Simulation summary

Ga2AlAs3 in No. 44, +1.6% (001) biaxial strain, out-of-plane dimension fixed / PBEsol / lowest optical phonon at the zone centre (negative if imaginary): 76.52 cm⁻¹
MnFe2Co2 in Fmmm / MEAM (force field) / bulk modulus: 183 GPa
ordered Sn0.375Ge0.625 in No. 6, pressure: 1 GPa / GFN1-xTB (tight binding) / volume: 26.8 Å³ per atom
wurtzite aluminum phosphide in No. 186 / LAK (remark: without LO-TO splitting) / top optical phonon: 447 cm⁻¹